{"compound": "Y12InAl7", "space_group": "I4/mcm", "method": "r²SCAN", "formation energy [eV/atom]": -0.43}
{"compound": "vanadium disulfate (V(SO4)2)", "space_group": "P1", "method": "r²SCAN+U", "formation energy [eV/atom]": -1.67}
{"compound": "BaAu2GeSe2S2", "space_group": "C2", "method": "r²SCAN+rVV10", "formation energy [eV/atom]": -0.81}
{"compound": "Sc7Ir2Te2", "space_group": "Imm2", "method": "r²SCAN", "formation energy [eV/atom]": -0.98}
{"compound": "CsNaAg2Cl4", "space_group": "I222", "method": "r²SCAN+rVV10", "formation energy [eV/atom]": -1.40}
{"compound": "Mo3As7", "space_group": "Im-3m", "method": "r²SCAN", "formation energy [eV/atom]": -0.16}
{"compound": "Gd6Al2GeS14", "space_group": "P3", "method": "r²SCAN", "formation energy [eV/atom]": -1.88}
{"compound": "BaEuGa4O8", "space_group": "Imm2", "method": "r²SCAN", "formation energy [eV/atom]": -2.45}
{"compound": "Be3(PO4)2·2H2O", "space_group": "C2/c", "method": "r²SCAN", "formation energy [eV/atom]": -2.21}
{"compound": "PrAlO3", "space_group": "Pm-3m", "method": "r²SCAN", "formation energy [eV/atom]": -3.54}
{"compound": "Hg2AuInS4", "space_group": "I-42m", "method": "r²SCAN+rVV10", "formation energy [eV/atom]": -0.28}
{"compound": "Mn2Co4Zn2C", "space_group": "I4/mmm", "method": "r²SCAN", "formation energy [eV/atom]": -0.02}
{"compound": "PtAgZn2", "space_group": "Pmmm", "method": "r²SCAN", "formation energy [eV/atom]": -0.33}
{"compound": "Y2Co3Ru", "space_group": "P63/mmc", "method": "r²SCAN", "formation energy [eV/atom]": -0.15}
{"compound": "CsCuF6", "space_group": "R-3m", "method": "r²SCAN", "formation energy [eV/atom]": -1.65}
{"compound": "Rh3IrZn4", "space_group": "P4/mmm", "method": "r²SCAN", "formation energy [eV/atom]": -0.37}
{"compound": "Na2LiCrBr6", "space_group": "R3", "method": "r²SCAN+U+rVV10", "formation energy [eV/atom]": -1.43}
{"compound": "La4N2Se2S", "space_group": "C2/m", "method": "r²SCAN", "formation energy [eV/atom]": -2.14}
{"compound": "Ca2ZnPuO6", "space_group": "P21/c", "method": "r²SCAN+U", "formation energy [eV/atom]": -2.76}
{"compound": "LiIr3O8", "space_group": "P21/c", "method": "r²SCAN", "formation energy [eV/atom]": -1.02}
{"compound": "AcH2F", "space_group": "P63/mmc", "method": "r²SCAN", "formation energy [eV/atom]": -1.94}
{"compound": "Y3HfBi5", "space_group": "P63/mcm", "method": "r²SCAN+rVV10", "formation energy [eV/atom]": -0.77}
{"compound": "Ti3InH", "space_group": "Pm-3m", "method": "r²SCAN", "formation energy [eV/atom]": -0.34}
{"compound": "RbCrSn2Cl8", "space_group": "P-1", "method": "r²SCAN+U+rVV10", "formation energy [eV/atom]": -1.43}
{"compound": "Sc2ZrRu3Si3", "space_group": "Amm2", "method": "r²SCAN", "formation energy [eV/atom]": -0.98}
{"compound": "Zr2Ti3Ru", "space_group": "R-3m", "method": "r²SCAN", "formation energy [eV/atom]": -0.29}
{"compound": "Sr2Au2BiAs", "space_group": "P-6m2", "method": "r²SCAN+rVV10", "formation energy [eV/atom]": -0.90}
{"compound": "ScPd5Cu2", "space_group": "Pbam", "method": "r²SCAN", "formation energy [eV/atom]": -0.43}
{"compound": "W7Mo", "space_group": "R-3m", "method": "r²SCAN", "formation energy [eV/atom]": 0.00}
{"compound": "Mg2Ag6Zn3", "space_group": "C2/m", "method": "r²SCAN", "formation energy [eV/atom]": -0.06}
{"compound": "La7YAl8O24", "space_group": "Pm-3m", "method": "r²SCAN", "formation energy [eV/atom]": -3.60}
{"compound": "Y4Rh2Cu", "space_group": "R-3m", "method": "r²SCAN", "formation energy [eV/atom]": -0.57}